Simulation summary

* Ge(100)-p(2×2) (clean, buckled dimers), C atom (bonded to 2 H and 2 C; one of 2 alike) of intact adsorbed BuSH, coverage 0.78 × 10¹⁴ cm⁻²: r²SCAN ΔSCF on r²SCAN+rVV10 geometries (remark: its lab check passed, but had no case like this) C 1s BE (vs. E_vac of the adsorbate-free surface, one-point calibration to experiment) 289.99 eV
* dicobalt hexacarbonyl tert-butylacetylene adsorbed on Ir(111), with a quarter layer of O in fcc hollows (2×2), undissociated, 0.98 molecules/nm²: vdW-DF2 (remark: not checked against measurements; at best metastable, as a reacted form is lower in r2SCAN+rVV10) E_ads (negative for stable adsorption) -0.24 eV
* amorphous indium gallium oxide with an atomic In:Ga ratio of 3:1, O atom (bonded to 1 In and 2 Ga; 3.89 Å from the defect) at an O vacancy with one H 3.7 Å away (charge -1; as H on metal; the missing O was bonded to 2 In and 1 Ga; the metals nearest to the vacant site are In at 2.0 Å, In at 2.0 Å, In at 3.4 Å, In at 3.4 Å and In at 3.5 Å): LAK on r²SCAN geometries (remark: such values missed their lab check; a learned potential made the glass; metals trap two of the electrons, and in HSE06 such forms are almost never as stable as charge +1) ¹⁷O quadrupolar coupling constant C_Q 4.67 MHz
* luzonite Ga0.75Al0.25As [P-43m, No. 215], sodium replacing aluminum (Na_Al), ordered phase of the alloy: DD-RSH-CAM (1−/0) CTL above the VBM 0.36 eV, (1−/0) CTL below the CBM 1.54 eV, (2−/1−) CTL above the VBM 0.80 eV, (2−/1−) CTL below the CBM 1.09 eV
* reduced-density amorphous InGaZnO4 (ρ = 4.75 g cm⁻³), Ga atom (neighbours O at 1.85, 1.86, 1.86 and 1.86 Å; nearest metal In at 2.97 Å; 3.5 Å from the defect) at an O vacancy holding one H (charge 0; as H on metal; the missing O was bonded to 1 In, 1 Ga and 1 Zn; nearest metals In at 2.1 Å, Zn at 2.1 Å, Ga at 3.0 Å, Ga at 3.5 Å and Zn at 3.7 Å): HSE06 on r²SCAN geometries (remark: a learned potential made the glass; this form is never the stable one in HSE06) spin-up minus spin-down s-electron count in the atomic PAW sphere 0.002 electrons, spin-up minus spin-down p occupancy of the atom's PAW sphere -0.001 electrons, d spin density integrated over the atom's PAW sphere 0.002 electrons
* hydroxylated monoclinic HfO2(-111) slab carrying 2.3 bridging and 2.3 terminal OH groups per square nanometer, band of the Mo-C stretch of C bonded to Mo and O (the higher in wavenumber of 2 such; one mode per cell) at the reacting site after the step Mo(CO)6 → Mo(CO)5* + CO, cell covering 1.3 square nanometres: r²SCAN+rVV10 (remark: not checked against measurements; the product may have lower forms) absolute IR intensity A per cell (E-field perpendicular to the surface) 8.1 km/mol
* In-Ga-Zn oxide (amorphous, 2:1:3 metal atomic ratio), Ga atom (bonded to 4 O; 2.45 Å from the defect) at an O vacancy holding one H (charge -1; as H on metal; the missing O was bonded to 2 In and 1 Ga; nearest metals In at 1.9 Å, Ga at 1.9 Å, In at 2.4 Å, Zn at 2.6 Å and Zn at 3.3 Å): HSE06 on r²SCAN geometries (remark: such values missed their lab check; a learned potential made the glass; it may ionize in a larger cell; metals trap two of the electrons, and in HSE06 such forms are almost never as stable as charge +1) gallium-71 quadrupolar coupling C_Q 14.7 MHz
* aqueous Si-N bond cleavage of SiF2-NH in the SiF2NH(SiH2NH)3 ring (silicon nitride cluster model) by HF with H3O⁺, associative route in 1 M pre-associated etchant with 3 extra explicit solvent waters: PBE0-D3(BJ)/SMD//B3LYP-D4 (remark: this method missed its lab check; no saddle was found, so a constrained structure stands in for it) Gibbs free energy of TS3 (Si-N bond cleavage) relative to the separated reactants at 25 °C 4.8 kJ/mol
* In-Ga-Zn oxide (amorphous, 10:1:1 metal atomic ratio), In atom (bonded to 6 O; 3.44 Å from the defect) at an O vacancy holding one H (charge -1; as H on metal; the missing O was bonded to 3 In and 1 Zn; nearest metals In at 2.1 Å, In at 2.1 Å, Zn at 2.2 Å, In at 2.6 Å and Zn at 3.7 Å): DFT-r2SCAN (remark: such values missed their lab check, which had only other elements; a learned potential made the glass; it may ionize in a larger cell; metals trap two of the electrons, and in HSE06 such forms are almost never as stable as charge +1) C_Q(¹¹⁵In) 154 MHz, quadrupolar asymmetry parameter η_Q 0.36
* gaseous HfH3, name: hafnium trihydride: CCSD(T)//ωB97X-D3(BJ) (remark: a ground state's spin is unsure; spin-contaminated) electron affinity (adiabatic) 0.63 eV
* aqueous conversion of [Mn(C2H7NO)(OH)(H2O)3]⁺ (octahedral, sextet, ligand bound by 1 alcohol OH and 1 amine N, protonated at coordinated alcohol O) to [Mn(C2H7NO)(OH)(H2O)4]⁺ (octahedral, sextet, ligand bound by 1 amine N, protonated at alcohol O), balanced by liquid water; ligand, in any protonation state: ethanolamine: LC-ωPBE-D3(BJ)/SMD//B3LYP-D4 with no outer waters (remark: not checked against measurements) standard-state Gibbs free energy change (25 °C) 6.1 kJ/mol
* amorphous gallium zinc oxide with an atomic Ga:Zn ratio of 1:1, Ga atom (bonded to 4 O; 2.94 Å from the defect) at an O vacancy holding one H (charge -1; as H on metal; the missing O was bonded to 1 Ga and 2 Zn; nearest metals Zn at 1.5 Å, Zn at 2.1 Å, Ga at 2.7 Å, Ga at 2.9 Å and Ga at 3.4 Å): DFT-r2SCAN (remark: such values missed their lab check; a learned potential made the glass; metals trap two of the electrons) gallium-71 quadrupolar coupling C_Q -10.7 MHz, quadrupolar asymmetry parameter η_Q 0.72
* Si adatom on Pt(111): r²SCAN+rVV10 (remark: not checked against measurements; the program warned about an electronic state) adsorption energy relative to the free atom (negative = bound) -6.481 eV
* Si(111), with one OH on each top Si atom, ordered monolayer of the aminosilane C8H21NSi (O-H* + R-SiMe2(NMe2) → O-SiMe2R* + HNMe2, R = butyl), 3.13 molecules per nm², 2 per cell: BEEF-vdW on rev-vdW-DF2 geometries (remark: not checked against measurements) reaction energy per molecule relative to the uncoated surface and gas-phase molecules (negative = favorable) -0.44 eV
* amorphous indium zinc oxide with an atomic In:Zn ratio of 1:3, In atom (bonded to 5 O; to 6 O without the defect; 2.36 Å from the defect) at an O vacancy (charge +2; the missing O was bonded to 2 In and 2 Zn; nearest metals In at 2.4 Å, In at 2.5 Å, Zn at 2.5 Å, Zn at 2.9 Å and Zn at 2.9 Å): HSE06 on r²SCAN geometries (remark: such values missed their lab check, which had only other elements; a learned potential made the glass) C_Q(¹¹⁵In) 158 MHz
* gas-phase dissociative ionization e⁻ + Te(NEtMe)2 → Te(NEtMe) + NEtMe⁺ (rearranged) + 2 e⁻: ωB97M-V//ωB97X-D3(BJ) (remark: not checked against measurements) 0 K thermochemical threshold energy 6.89 eV
* clean β-Si3N4(0001) surface, surface Si atom (bonded to 3 N, and to C of the adsorbate; 0.2 Å below the adsorbate-free surface's top heavy atom; one of 2 alike) beside reacted Pt(MeCp)Me3 (split into C9H15Pt (on N and Si) and H (on N)), coverage 0.67 × 10¹⁴ cm⁻²: r²SCAN on r²SCAN+rVV10 geometries (remark: the surface is metastable, as it has a lower form; other products may be lower) Q_Bader of Si (ground state) 3.01 e, atoms-in-molecules (AIM) charge on Si with the core vacancy present and its charge counted 2.74 e, spread of the Si 2p3/2 initial-state shifts across like atoms (highest minus lowest) 0.19 eV
* 2H-molybdenum disulfide, fluorine–carbon complex (F_S–C_S), 2H polytype, at the measured lattice, charge 0, C3v symmetry, local vibrational mode: the highest of 2: DFT-HSE06 harmonic frequency 647 1/cm
* homogeneous gas-phase protolytic reaction between Ta(CH3)Cl4 and HCl producing TaCl5 and CH4: ωB97X-D3(BJ) d(Ta-C) for the reacting bond of reactant 1 2.13 Å, BO_Mayer(Ta–C) of the reacting bond in reactant 1 1.11, Ta partial charge in the first reactant (Hirshfeld scheme) 0.63 e, H–Cl interatomic distance for the bond undergoing reaction in the second reactant 1.28 Å, BO_Mayer(H–Cl) of the reacting bond in reactant 2 0.99
* gallium nitride, calcium–beryllium complex (Ca_Ga–Be_Ga), net magnetization 0 μB (q = 0), 1 μB (q = -1): DFT-HSE06 (remark: the carrier changes its orbital on the way; one vibration describes it poorly; from an extrapolated curve; such barriers missed their lab check, and real ones can be far lower) classical electron capture barrier at charge 0 from the configuration coordinate diagram 0.18 eV
* rock salt ZnO with Na on 8.33% of the cation sites and In on 8.33% of the cation sites, stress-free, one quasi-random Zn40Na4In4O48 cell: r²SCAN+rVV10 mean net Bader charge of Zn 1.33 e, mean net Bader charge of In 1.91 e, mean net Bader charge of Na 0.85 e, mean net Bader charge of O -1.34 e
* SiH4* + F* → SiH3* + HF* on Si-terminated tetragonal MoSi2(112) at a precoverage of 16.9 F/nm², 1.24 nm² of surface per periodic cell: harmonic transition-state theory on rev-vdW-DF2 (remark: this method missed its lab check on clean surfaces' barriers; the surface itself rearranges; the layer has a lower arrangement that the search missed; the layer rearranges into a lower form than its reference; may include a further rebuilding of the surface; the barrier may be too low, as DFT didn't follow the whole path) 200 °C forward rate constant per site at unit coverages, log10(k/s⁻¹) -14.3, 300 °C forward rate constant per site at unit coverages, log10(k/s⁻¹) -9.6, 400 °C forward rate constant per site at unit coverages, log10(k/s⁻¹) -6.3
* V_Al near the interfaces of Si3N4 on polar-terminated Al0.25Ga0.75N, 1.4 Å into Al0.25Ga0.75N from interface 2, N-polarity (000-1) face of Al0.25Ga0.75N touching Si3N4, 4 bonds to N: HISS (remark: one site in one model; shallow levels aren't counted; includes a wider rearrangement of the stack) stable charge state at the VBM of Al0.25Ga0.75N 3 e, charge state with the lowest formation energy for E_F at the CBM of Al0.25Ga0.75N -3 e
* H/Cu(111) at a coverage of 9.1 atoms/nm², recoil ejection of Cu from the surface, surface-normal outward recoil, E_r = 5.27 eV, Cu with 9 Cu-Cu / 2 Cu-H bonds to the surface, 0.93 Å below the topmost atom, lateral cell 0.66 nm², 0 K, one trajectory: r²SCAN molecular dynamics increase in potential energy at t = 132.79 fs 4.73 eV, increase in potential energy at t = 178.99 fs 4.90 eV
* aluminum nitride, magnesium–hafnium complex (Mg_Al–Hf_Al), charge +1, spin 1/2, about Cs symmetry, nucleus: Mg with 4 N at 1.99 to 2.18 Å, part of the defect, 2.18 Å from the atom with the most spin: PBEsol on HSE06 geometries e²qQ/h for ²⁵Mg 13.6 MHz, atomic spin population (Voronoi partitioning) 0.021 electrons
* amorphous gallium zinc oxide with an atomic Ga:Zn ratio of 1:5, Zn atom (neighbours O at 1.96, 1.97, 2.00 and 2.07 Å; nearest metal Zn at 2.67 Å; 2.36 Å from the defect) at interstitial H (charge +1; as a hydroxyl; nearest metals Zn at 2.4 Å, Zn at 2.4 Å, Zn at 2.5 Å, Zn at 2.5 Å and Zn at 2.7 Å): DFT-r2SCAN (remark: not checked against measurements; a learned potential made the glass; without the cell's charged background, about 0.2 eV higher per unit of positive charge; with the core hole its sign may differ) ΔE_B(Zn 1s, initial state) with respect to the pristine-film Zn average 0.05 eV, Zn 1s BE shift (initial state only, same atom, defective minus pristine) 0.48 eV
* amorphous Ga-Zn oxide (Ga:Zn = 1:2), O atom (bonded to 2 Ga and 1 Zn; 3.08 Å from the defect) at an O vacancy (charge 0; the missing O was bonded to 1 Ga and 2 Zn; nearest metals Ga at 1.5 Å, Zn at 1.5 Å, Zn at 2.1 Å, Ga at 3.2 Å and Zn at 3.4 Å): HSE06 on r²SCAN geometries (remark: such values missed their lab check; a learned potential made the glass) ¹⁷O quadrupolar coupling constant C_Q 5.73 MHz
* cobalt [Fm-3m, No. 225], [110] tensile deformation with full transverse and shear relaxation: DFT-PBEsol (remark: past the first instability in PBEsol) shortest interatomic distance d(Co–Co) at the highest stress for pairs that were neighbours before straining 2.44 Å, longest Co–Co bond length at peak stress (bonds as defined in the unstrained crystal) 2.66 Å
* a-Al2O3 between two TaN(001) contacts (4.8 extra O/nm²), N atom (bonded to 6 Ta at 2.18 to 2.29 Å; 3.2 Å from the defect's centre; 4.4 Å into the electrode from the electrode's outer plane) at an N vacancy (4.4 Å into the electrode from the electrode's outer plane) in a stack: PBEsol ΔSCF on r²SCAN geometries (remark: atoms' shifts narrowly missed their lab check; one small model of the interface; the stack has a lower, rebuilt form) ΔE_B(N 1s) relative to the same atom in the defect-free system -0.37 eV, N 1s initial-state shift referenced to the same atom without the defect -0.32 eV, N 1s ΔBE, final-state part (with defect minus without, same atom) -0.05 eV
* monoclinic zirconia, chlorine–aluminum complex (Cl_O–Al_Zr), charge +1, spin 1/2, on the O site with 3 Zr at a mean 2.09 Å, about C1 symmetry, nucleus: Al with 5 O at 1.81 to 2.04 Å and 1 Cl at 2.31 Å, part of the defect, 3.16 Å from the atom with the most spin: r²SCAN on HSE06 geometries (remark: this charge is never the stable one; the isotropic part lacks core polarization) isotropic hyperfine parameter a for ²⁷Al 0.80 MHz, ²⁷Al dipolar hyperfine coupling b (A_∥ = a_iso + 2b) 0.52 MHz
* Q³ α-cristobalite SiO2(101) surface (4.9 SiOH nm⁻²), band of the Hf-O stretch of OH bonded to Hf (mixed with the bend of OH bonded to Hf and Si; the 2nd highest in wavenumber of 3 such; one mode per cell) at the reacting site after the step O-Hf(C5H5)(OH)2* + H2O → O-Hf(OH)3* + CpH (earlier: HfCp(NMe2)3 binds at O-H and loses NMe2 as HNMe2, then H2O replaces the grafted group's NMe2 with OH, releasing HNMe2 (twice)), cell covering 1.6 square nanometres: DFT-PBEsol (remark: not checked against measurements; the product may have lower forms; less sure, as it couples to atoms that were held; rough, from few k-points) per-cell infrared absorption intensity summed over x and y in the surface plane 57 km/mol
* clean (110) facet of RuAl, ordered monolayer of the thiol C6H5F9S (R-SH → RS* + ½ H2, R = 1H,1H,2H,2H-perfluorohexyl), coverage 2.66 molecules nm⁻², 1 per surface cell: r²SCAN+rVV10 on rev-vdW-DF2 geometries (remark: this kind of calculation missed its lab check; r2SCAN+rVV10's magnetism here may be an artefact; such changes were mostly too negative) work function difference (coated minus uncoated) 0.08 eV